PBE0-D3(BJ)//ωB97X-D3(BJ) predicts that gaseous SnEt2 (name: diethyltin) (remark: not checked against measurements) has a vertical ionization energy of 7.59 eV, an adiabatic ionization energy of 7.24 eV, a vertical electron affinity of 0.76 eV, an adiabatic electron affinity of 0.86 eV and an anion vertical detachment energy of 0.90 eV.
B2GP-PLYP-D3(BJ)//ωB97X-D3(BJ) gives gaseous InMe(NiPr2) (name: (diisopropylamido)(methyl)indium) (remark: not checked against measurements) a vertical ionization energy of 6.68 eV, an adiabatic ionization energy of 5.49 eV, a vertical electron affinity of 0.97 eV, an adiabatic electron affinity of 1.57 eV and an anion vertical detachment energy of 1.82 eV.
CCSD(T)//ωB97X-D3(BJ) gives gaseous FeH (name: iron monohydride) (remark: not checked against measurements; spin-contaminated) a vertical ionization energy of 7.39 eV, an adiabatic ionization energy of 7.40 eV, a vertical electron affinity of 0.87 eV, an adiabatic electron affinity of 0.93 eV and an anion vertical detachment energy of 1.00 eV.
PBE0-D3(BJ)//ωB97X-D3(BJ) gives gaseous CrOCl (name: chlorooxochromium) (remark: not checked against measurements) a vertical ionization energy of 9.47 eV, a vertical electron affinity of 1.70 eV, an adiabatic electron affinity of 1.93 eV and an anion vertical detachment energy of 2.16 eV.
ωB97M-V//ωB97X-D3(BJ) predicts that gaseous c-C4F6 (name: hexafluorocyclobutene) has a vertical ionization energy of 11.49 eV, an adiabatic ionization energy of 10.94 eV and an adiabatic electron affinity of 0.61 eV.
r²SCAN-D4//ωB97X-D3(BJ) predicts that gaseous TaOF3 (name: trifluorooxotantalum) (remark: not checked against measurements) has a vertical ionization energy of 12.48 eV, an adiabatic ionization energy of 11.68 eV, an adiabatic electron affinity of 0.91 eV and an anion vertical detachment energy of 2.29 eV.
r²SCAN-D4//ωB97X-D3(BJ) gives gaseous Ta(NtBu)(OH)3 (name: (tert-butylimido)trihydroxotantalum) (remark: not checked against measurements) a vertical ionization energy of 8.70 eV and an adiabatic ionization energy of 7.85 eV.
r²SCAN-D4//ωB97X-D3(BJ) gives gaseous GaF3(C2H4) (name: (ethylene)trifluorogallium) (remark: not checked against measurements) a vertical ionization energy of 11.73 eV, an adiabatic ionization energy (the cation is in loosely held pieces) of 10.34 eV, an adiabatic electron affinity (the anion is rearranged) of 2.00 eV and an anion vertical detachment energy (the anion is rearranged) of 3.27 eV.
CCSD(T)//ωB97X-D3(BJ) gives gaseous InMe3(NH3) (name: amminetrimethylindium) (remark: not checked against measurements) a vertical ionization energy of 8.50 eV and an adiabatic ionization energy of 7.52 eV.
r²SCAN-D4//ωB97X-D3(BJ) gives gaseous Si(O)HBr (name: bromohydridooxosilicon) (remark: this method's mean absolute error is over its lab check's limit) a vertical ionization energy of 10.80 eV.
ωB97M-V//ωB97X-D3(BJ) predicts that gaseous SnH3(CF3) (name: trihydrido(trifluoromethyl)tin) (remark: not checked against measurements) has a vertical ionization energy of 11.26 eV, an adiabatic ionization energy of 9.91 eV, an adiabatic electron affinity of 0.24 eV and an anion vertical detachment energy of 1.93 eV.
PBE0-D3(BJ)//ωB97X-D3(BJ) gives gaseous Mo(cod)(CO) (name: carbonyl(1,5-cyclooctadiene)molybdenum) (remark: not checked against measurements) a vertical ionization energy of 6.12 eV, an adiabatic ionization energy of 5.75 eV, a vertical electron affinity of 0.32 eV, an adiabatic electron affinity of 0.92 eV and an anion vertical detachment energy of 1.46 eV.
PBE0-D3(BJ)//ωB97X-D3(BJ) predicts that gaseous HfO (name: hafnium monoxide) (remark: not checked against measurements) has a vertical ionization energy of 7.78 eV.
ωB97M-V//ωB97X-D3(BJ) gives gaseous TaCl2(NH2) (name: amidodichlorotantalum) (remark: not checked against measurements; a ground state's spin is unsure; spin-contaminated) a vertical ionization energy of 7.53 eV, an adiabatic ionization energy of 7.01 eV, a vertical electron affinity of 0.72 eV and an adiabatic electron affinity of 0.83 eV.
r²SCAN-D4//ωB97X-D3(BJ) predicts that gaseous ZrH2Cl (name: chlorodihydridozirconium) (remark: not checked against measurements; a structure keeps a stray imaginary mode) has a vertical ionization energy of 7.89 eV, an adiabatic ionization energy of 7.48 eV and a vertical electron affinity of 0.96 eV.
ωB97M-V//ωB97X-D3(BJ) gives gaseous SiH3Et (name: ethylsilane) (remark: not checked against measurements) a vertical ionization energy of 10.85 eV and an adiabatic ionization energy of 9.73 eV.
CCSD(T)//ωB97X-D3(BJ) gives gaseous SiMe (name: methylsilicon) (remark: not checked against measurements) a vertical ionization energy of 7.10 eV, an adiabatic ionization energy of 7.01 eV, a vertical electron affinity of 0.75 eV and an anion vertical detachment energy of 0.89 eV.
CCSD(T)//ωB97X-D3(BJ) gives gaseous Ni(CO)2(PH3) (name: dicarbonyl(phosphine)nickel) (remark: not checked against measurements; a large triples correction) a vertical ionization energy of 8.08 eV and an adiabatic ionization energy of 7.49 eV.
B2GP-PLYP-D3(BJ)//ωB97X-D3(BJ) predicts that gaseous Al(iPr)2 (name: diisopropylaluminium) (remark: not checked against measurements) has a vertical ionization energy of 6.61 eV, a vertical electron affinity of 0.65 eV, an adiabatic electron affinity of 0.98 eV and an anion vertical detachment energy of 1.23 eV.
ωB97M-V//ωB97X-D3(BJ) gives gaseous ReOCl (name: chlorooxorhenium) (remark: not checked against measurements) a vertical ionization energy of 9.14 eV, an adiabatic ionization energy of 9.10 eV, a vertical electron affinity of 1.80 eV, an adiabatic electron affinity of 2.13 eV and an anion vertical detachment energy of 2.32 eV.
CCSD(T)//ωB97X-D3(BJ) gives gaseous YS (name: yttrium monosulfide) (remark: not checked against measurements) a vertical ionization energy of 6.34 eV, an adiabatic ionization energy of 6.36 eV, a vertical electron affinity of 1.67 eV, an adiabatic electron affinity of 1.75 eV and an anion vertical detachment energy of 1.76 eV.
ωB97M-V//ωB97X-D3(BJ) predicts that gaseous W(CO)4(CNMe) (name: tetracarbonyl(methyl isocyanide)tungsten) (remark: not checked against measurements; far from the other functionals) has a vertical ionization energy of 7.23 eV and an adiabatic ionization energy of 7.04 eV.
B2GP-PLYP-D3(BJ)//ωB97X-D3(BJ) gives gaseous AsH2I (name: iodoarsine) a vertical ionization energy of 9.22 eV.
CCSD(T)//ωB97X-D3(BJ) predicts that gaseous AlH2Ph (name: dihydrido(phenyl)aluminium) (remark: not checked against measurements) has a vertical ionization energy of 9.37 eV, an adiabatic ionization energy of 9.03 eV, a vertical electron affinity of 0.20 eV, an adiabatic electron affinity of 0.45 eV and an anion vertical detachment energy of 1.04 eV.
PBE0-D3(BJ)//ωB97X-D3(BJ) gives gaseous AlMe2(OMe) (name: methoxodimethylaluminium) (remark: not checked against measurements) a vertical ionization energy of 9.46 eV and an adiabatic ionization energy of 8.87 eV.
B2GP-PLYP-D3(BJ)//ωB97X-D3(BJ) gives gaseous HfCl2(NMe2)2 (name: dichlorobis(dimethylamido)hafnium) (remark: not checked against measurements) a vertical ionization energy of 8.53 eV, an adiabatic ionization energy of 7.85 eV, an adiabatic electron affinity of 0.01 eV and an anion vertical detachment energy of 1.00 eV.
PBE0-D3(BJ)//ωB97X-D3(BJ) gives gaseous Ni(CO)3(OH2) (name: aquatricarbonylnickel) (remark: not checked against measurements; the double hybrid and the other functionals disagree) a vertical ionization energy of 7.72 eV and an adiabatic ionization energy of 7.06 eV.
CCSD(T)//ωB97X-D3(BJ) gives gaseous TaH2F (name: fluorodihydridotantalum) (remark: not checked against measurements) a vertical ionization energy of 8.16 eV, an adiabatic ionization energy of 7.91 eV and a vertical electron affinity of 0.67 eV.
PBE0-D3(BJ)//ωB97X-D3(BJ) gives gaseous SnMe3(SiMe3) (name: trimethyl(trimethylsilyl)tin) (remark: not checked against measurements) a vertical ionization energy of 8.20 eV and an adiabatic ionization energy of 7.41 eV.
ωB97M-V//ωB97X-D3(BJ) predicts that gaseous Ga(NEt2)3 (name: tris(diethylamido)gallium) has a vertical ionization energy of 7.42 eV.
B2GP-PLYP-D3(BJ)//ωB97X-D3(BJ) predicts that gaseous Rh(EtCp)(C2H4) (name: (ethylcyclopentadienyl)(ethylene)rhodium) (remark: not checked against measurements) has a vertical ionization energy of 6.83 eV, an adiabatic ionization energy of 6.53 eV, a vertical electron affinity of 0.59 eV, an adiabatic electron affinity of 0.87 eV and an anion vertical detachment energy of 1.42 eV.
r²SCAN-D4//ωB97X-D3(BJ) gives gaseous BCl2I (name: dichloroiodoborane) (remark: this method's mean absolute error is over its lab check's limit) a vertical ionization energy of 9.75 eV.